Computed values

Compound, Space group, System, Method, Result
Ge1 O4 Sr2, P2₁/c, "La substitutional on Sr, 4e site (0.02, 0.0, 0.3)", r2SCAN with HSE06 band edges, unpaired electrons (charge +1) 0.00; unpaired electrons (charge 0) 1; unpaired electrons (charge -1) 0.00
(111) half-Heusler YNiBi surface, -, "top layer Bi, then Ni, from the bulk band edges", r2SCAN, electron affinity 4.4 eV